Calculated properties

1. the (43-72) twin boundary in hcp Ru: r2SCAN + Landauer transport (remark: this method missed its lab check) specific resistance 0.602 fΩ m², mean electron reflection probability 47.7 %, Landauer conductance per area 0.7924 ×10¹⁵ S/m²
2. (22-41) twin boundary in WC-type WC: r2SCAN + Landauer transport (remark: this method missed its lab check on pure metals' clean boundaries) specific resistance 13.9 fΩ m², mean electron reflection probability 79.1 %, Landauer conductance per area 0.05691 ×10¹⁵ S/m²
3. the Σ3 (552)/(112)[1-10] asymmetric tilt grain boundary in CsCl-type NiAl: LAK + Landauer transport (remark: the same calculation in r2SCAN missed its lab check on pure metals' clean boundaries; a lower structure may exist) specific resistance 0.760 fΩ m², mean electron reflection probability (incident from the (552) grain) 44.5 %, mean electron reflection probability (incident from the (112) grain) 44.2 %, Landauer conductance per area 0.5837 ×10¹⁵ S/m²
4. bcc W(110) / 4 atomic planes of hcp Ti(0001) / fcc Cu(111) junction, layers given from bottom to top, coincidence supercell of 10:9:12 surface cells, strain ≤ 2.2%, close-packed directions rotated by 0° then 29° from one crystal to the next: PBEsol+SOC + Landauer transport (remark: the same calculation in r2SCAN missed its lab check on sharp joins of pure metals; an idealized interface) specific resistance 5.63 fΩ m², mean electron reflection probability (incident from the lower W) 81.0 %, mean electron reflection probability (incident from the upper Cu) 86.6 %, Landauer conductance per area 0.1490 ×10¹⁵ S/m²